First-principles data

According to r2SCAN+rVV10, a rutile TiO2 supercell (16 formula units) containing 1 oxygen vacancy and 2 Al substituting for Ti (lowest arrangement found, (100) film at -1% biaxial strain, space group Cm, the ideal rutile cell's axes) (remark: not checked against measurements; the rutile cell can't hold a distortion that may lower it) has a unit cell parameter a of 4.625 Å, a length of lattice vector b of 4.523 Å, a c-axis lattice constant of 2.911 Å, a formula-unit volume of 30.44 Å^3 and a max(abs(α − 90°), abs(β − 90°), abs(γ − 90°)) of 1.1 degrees.